First-principles data

ZrSiO4 (I41/amd), Be on Si's site; DD-RSH-CAM; r_min(Be–O), charge state q = -1: 1.61 Å; Be displacement from the ideal lattice site, charge state -1: 0.18 Å; r_min(Be–O), charge state q = -2: 1.65 Å; Be displacement from the ideal lattice site, charge state -2: 0.00 Å